crystal; symmetry; system; method; remark; result
cubic BAs; F-43m; Sc on B's site, in its lowest form at each charge; DFT-r2SCAN; not checked against measurements; "lowest eigenvalue of the elastic dipole tensor in charge state +1, with the Fermi level at the VBM (positive for lattice expansion) 7.1 eV; second-largest principal value of the elastic dipole tensor Pij at q = +1 with the Fermi level at the valence band edge (positive sign for expansion) 23.3 eV; P1 in the +1 charge state for EF = Ev (elastic dipole principal values ordered P1 ≥ P2 ≥ P3, positive for dilatation of the crystal) 23.3 eV"
θ-Al₂O₃; C2/m; complex formed by O-site F and Al-site Mg, lowest-energy configuration for each charge state; DFT-HSE06; not checked against measurements; "(+/0) donor level above the valence band 0.16 eV; pressure coefficient of the (+1/0) transition level relative to the valence band maximum -8 meV/GPa; rate of change with pressure of EC − ET for the (+1/0) level 53 meV/GPa"
reactant complex (RC) for the ligand-exchange reaction SiBr₄ + AlI₃ → SiBr₃I + AlBrI₂ in the gas phase; -; total electron spin 0; PBE0-D3(BJ)//ωB97X-D3(BJ); not checked against measurements; relative enthalpy at 298 K (vs. separated reactants) -31.0 kJ mol⁻¹
amorphous In-Ga-Zn oxide (In:Ga:Zn = 1:2:1); -; In atom (bonded to 6 O at 2.10 to 2.41 Å), defect-free, quenched sample 5; DFT-r2SCAN; "such values missed their lab check, which had only other elements; a learned potential made the glass"; "nuclear quadrupole interaction constant C_Q(¹¹⁵In) -235 MHz; electric-field-gradient (EFG) asymmetry η 0.09"
gas-phase ligand-exchange product complex for Pt(acac)2 + SiH₂I₂ → Pt(acac)I + SiH₂IOC(CH₃)(CHC(CH₃)(O)); -; "singlet; acac: acetylacetonate"; r2SCAN-D4//ωB97X-D3(BJ); not checked against measurements; relative enthalpy at 298 K (vs. separated reactants) -131.1 kJ mol⁻¹
amorphous Al2O3 on bixbyite In2O3(001); -; "O vacancy with added Cl (charge +1; 2.1 Å into the amorphous Al2O3 from the interface; nearest its centre are Cl at 0.0 Å, Al at 2.2 Å and Al at 2.4 Å) in a stack"; PBEsol on HSE06 geometries; "atoms' shifts narrowly missed their lab check; one small model of the interface; includes a wider rearrangement of the stack"; "defect-induced initial-state O 1s core-level shift for one atom 3.0 Å from the defect center 0.37 eV; initial-state O 1s binding-energy shift caused by the defect (one atom 3.2 Å from the defect's centre, the 4th highest in value of 4 sorts there) 0.16 eV; defect-induced O 1s core-level binding energy shift (initial-state approximation, single atom at 3.2 Å from the defect centre, 3rd highest in value of 4 groups there) 0.29 eV; defect-induced O 1s XPS binding energy shift in the initial-state approximation for an atom located 3.2 Å from the center of the defect, ranked 2nd of the 4 types there in descending order of value 0.36 eV; initial-state O 1s core-electron binding energy shift (ΔCEBE) induced by the defect on one atom lying 3.2 Å from its centre, the highest in value of 4 classes at that radius 0.47 eV; defect-induced initial-state Al 2p core-level shift for one atom 3.2 Å from the defect center 0.40 eV"
Sr/Hf co-doped CaTiO₃ perovskite (6 Sr replacing Ca and 6 Hf replacing Ti per 8 f.u.); -; one quasirandom arrangement, vanishing stress tensor, sp. gr. P1, pseudocubic directions labeled so that a ≤ b ≤ c; PBEsol on r2SCAN+rVV10 geometries; not checked against measurements; "average a-axis dynamical effective charge of hafnium 5.91 e; avg. Hf Born effective charge (BEC, bb component) 5.89 e; mean hafnium Born dynamical charge along c 5.69 e; average a-axis dynamical effective charge of titanium 5.96 e; avg. Ti Born effective charge (BEC, bb component) 5.94 e; mean titanium Born dynamical charge along c 5.61 e"
rutile SnO2; P42/mnm; Be on Sn's site, charge -2, Be relaxed off the site, no free-carrier scattering, 1e20 defects/cm³; PBEsol (partly with r2SCAN force constants) + T-matrix and Boltzmann transport; "the same calculation in r2SCAN missed its lab check on dopants that give free carriers; the defect's scattering is probably a little low"; "mode-averaged phonon-defect scattering rate at 1.5 THz with only the interatomic force constants (IFCs) perturbed 110 ns⁻¹; mode-averaged phonon-defect scattering rate at 2 THz with only the interatomic force constants (IFCs) perturbed 53 ns⁻¹; mode-averaged phonon-defect scattering rate at 3 THz with only the interatomic force constants (IFCs) perturbed 96 ns⁻¹; mode-averaged phonon-defect scattering rate at 4 THz with only the interatomic force constants (IFCs) perturbed 99 ns⁻¹; mode-averaged phonon-defect scattering rate at 6 THz with only the interatomic force constants (IFCs) perturbed 120 ns⁻¹; mode-averaged phonon-defect scattering rate at 8 THz with only the interatomic force constants (IFCs) perturbed 120 ns⁻¹"
the aqueous equilibrium [Te(HPO4)(OH)5]⁻ ⇌ [Te(PO4)(OH)5]²⁻ + H⁺; -; ligand, in any protonation state: phosphate; ωB97M-V/SMD//B3LYP-D4 with 12 explicit outer waters plus a DLPNO-CCSD(T) correction found without them; "the same calculation in ωB97M-V/SMD missed its lab check; the method's mean absolute error on like measurements is 1.9 log units"; −log Ka at 25 °C 3.5
isolated slab with 6 metal-atom layers built from bulk P21/c ZrO₂ in the (001) orientation; -; bare 2×1 supercell of 54 Å² with 1 Y substituting for Zr and 1 interstitial H, dopants at mid-film; LDA on r2SCAN+rVV10 geometries; not checked against measurements; "E_sol (bixbyite Y₂O₃ and H₂O consumed, monoclinic ZrO₂ released) -0.360 eV per Y; vacuum-level step change abs(ΔE_vac(doped) − ΔE_vac(undoped)) 0.03 eV"
gaseous Ti(C5Me5)(OMe)2; -; name: dimethoxo(pentamethylcyclopentadienyl)titanium; G0W0@ωB97X-D3(BJ)//ωB97X-D3(BJ); not checked against measurements; "ionization energy of occupied level 19, counted from the highest, degenerate levels grouped 20.0 eV; ionization energy of occupied level 20, counted from the highest, degenerate levels grouped 21.3 eV; ionization energy of occupied level 21, counted from the highest, degenerate levels grouped 22.8 eV; ionization energy of occupied level 22, counted from the highest, degenerate levels grouped 24.3 eV; ionization energy of occupied level 23, counted from the highest, degenerate levels grouped 26.8 eV; ionization energy of occupied level 24, counted from the highest, degenerate levels grouped 29.4 eV"
the gas-phase protolysis SiH(CH3)2(OH) + H2O → SiH(CH3)(OH)2 + CH4; -; -; transition-state theory with Eckart tunneling on ωB97M-V//ωB97X-D3(BJ); this method missed its lab check on rates; "log10 of the high-pressure-limit rate constant (cm³ molecule⁻¹ s⁻¹) at 100 °C -37.1; log10 of the high-pressure-limit rate constant (cm³ molecule⁻¹ s⁻¹) at 200 °C -32.5; log10 of the high-pressure-limit rate constant (cm³ molecule⁻¹ s⁻¹) at 300 °C -29.4; log10 of the high-pressure-limit rate constant (cm³ molecule⁻¹ s⁻¹) at 400 °C -27.1"
adsorbate-free Ru(0001); -; N atom (bonded to C and W, and to 2 Ru of the surface) of intact adsorbed W(NtBu)2(NMe2)2, adsorbed at a surface density of 0.63 × 10¹⁴ per cm²; PBEsol ΔSCF on r2SCAN+rVV10 geometries; "not checked against measurements; partly dissociated, with a bond stretched by over 18%; at best metastable, as a reacted form is lower"; core-level N 1s binding-energy shift (relative to N bonded to C and W in gaseous W(NtBu)2(NMe2)2, after adding the adsorbate-free surface's work function) 0.30 eV
(110)-oriented CaTiO₃/CaHfO₃ perovskite superlattice; -; period of 1 + 1 cation planes, relaxed to zero stress; DFT (LDA); not checked against measurements; E − 0.5 E(perovskite CaTiO₃) − 0.5 E(perovskite CaHfO₃) 89.4 meV per formula unit
LaF₃(0001) slab; -; ligand transfer F* + SiHCl(CH3)2 → H* + SiFCl(CH3)2, which hands H to a top La atom (originally bonded to 9 F), 1.33 nm^2 surface supercell; ωB97M-V//r2SCAN+rVV10; "r2SCAN+rVV10 missed its lab check on barriers; a higher saddle may lie on the way; a lower path may exist; the barrier may be largely the molecule's release from another site; the saddle covers only a later part of the step"; "intrinsic barrier from the adsorbed state 1.09 eV; ETS − E_separated reactants 0.45 eV; Ea,overall (largest rise from any state to a later one, incl. desorption) 1.64 eV"
ScAl; Pm-3m; vacancy-mediated migration of Cr, substitutional on the Al site, paired with an Al vacancy, chemical potentials limited by the elemental phases or spontaneous vacancy formation, competing compounds neglected; PBEsol on r2SCAN geometries; "the same calculation in r2SCAN missed its lab check; the whole cell distorts, so it may depend on the cell's size; an upper bound; diffusion in real samples may be far faster"; "Sc-rich activation energy for diffusion via equilibrium vacancies 3.32 eV; Al-rich activation energy for diffusion via equilibrium vacancies 4.25 eV"
amorphous In-Ga-O with In:Ga = 3:1; -; "Ga atom (bonded to 5 O; to 4 O without the defect; 3.21 Å from the defect) at an O vacancy (charge +2; the missing O was bonded to 2 In and 1 Ga; nearest metals In at 2.3 Å, Ga at 2.3 Å, In at 2.4 Å, Ga at 3.2 Å and In at 3.4 Å)"; DFT-r2SCAN; "not checked against measurements; a learned potential made the glass; includes a lasting rearrangement of the glass; without the cell's charged background, about 0.2 eV higher per unit of positive charge; with the core hole its sign may differ"; "initial-state ΔBE(Ga 1s) vs. the Ga mean in the defect-free film -0.34 eV; Ga 1s BE shift (initial state only, same atom, defective minus pristine) -0.29 eV"
Si_Ru at the RuAl(110)/α-quartz SiO₂(0001) coincidence interface with O-terminated SiO₂; -; solute coverage 1 atom per 1.26 nm², 10:6 coincidence cell, 0° rotation, SiO₂ strained 1.1% and -1%; DFT-PBEsol; "the same calculation in r2SCAN missed its lab check; an idealized interface, with no sites tried inside the SiO2; the partner has distorted; the interface was relaxed in a higher electronic state; the conductor would break within itself first; the fracture surfaces are metastable; the bare oxygen-rich face may have a lower form"; Rice-Wang embrittlement energy per solute atom, signed negative for embrittlers and positive for cohesion enhancers, solute ending up on the RuAl fracture surface 0.17 eV
reaction Cu(CH3)* → Cu* + CH3* on Al/Cu-terminated θ-CuAl2(101); -; -; RPBE//rev-vdW-DF2; -; activation energy (Ea) relative to the adsorbed reactant state 0.00 eV
adsorbate-free Ir(111); -; band of the symmetric C-H stretch of CH3 bonded to C (one mode per cell) at the reacting site after the step Ru(EtCp)2 → C14H17Ru* + H* (Ru(EtCp)2 dissociates at a C-H bond of an ethyl's CH3), supercell cross-section 1.0 nm²; rev-vdW-DF2; "not checked against measurements; the product may have lower forms"; IIR per cell (E ⊥ surface) 3.5 km/mol
4H-SiC; -; complex formed by a C-on-Si antisite and C-site N, 4H polytype, charge 0, Cs symmetry, local vibrational mode: the highest of 3, mostly of atoms other than the defect's C and N, in a phonon gap; DFT-r2SCAN; -; "kinetic-energy fraction of the mode carried by the higher-contributing of 2 C atoms 1.57 Å from the defect's C 0.23; mode KE fraction on a C neighbor at 1.57 Å from the defect C (lower value of 2 such neighbors) 0.17; fraction of the mode's kinetic energy on one C atom 1.58 Å from the defect C atom 0.09"
HfZrO₄; Pc; complex formed by Hf-site La and Hf-site W, ordered alloy, ground-state structure in each charge state; DD-r2SCAN; "the supercell may bias an open shell's anisotropy; not checked against measurements"; "dE_f/dε for biaxial strain in the (001) plane, tension positive, q = 0 -182 meV/%; slope of defect formation energy vs. axial tensile strain, uniaxial stress in the [100] direction, q = 0 -49 meV/%"
β-Si₃N₄(0001) surface terminated with 6.0 NH₂ and 6.0 NH per nm²; -; band of the Si-N stretch of NH2 bonded to Si (2 modes per cell) at the reacting site after the step N-H* + SiPh(OMe)3 → N-SiPh(OMe)2* + MeOH, supercell cross-section 1.5 nm²; rev-vdW-DF2; "not checked against measurements; the product may have lower forms"; IIR per cell (E ⊥ surface) 24 km/mol
α-Ge; -; interstitial Ti atom, at the measured lattice, charge +2, spin 1, about C3v symmetry, nucleus: Ge with 4 Ge at 2.44 to 2.45 Å, 5.02 Å from the atom with the most spin, mean of 3 alike; DFT-HSE06; -; "site spin magnetisation (Voronoi-cell integration) 0.007 electrons; site-projected net spin of s character (PAW sphere) 0.004 electrons; spin-up minus spin-down p occupation in the atom's PAW sphere 0.002 electrons"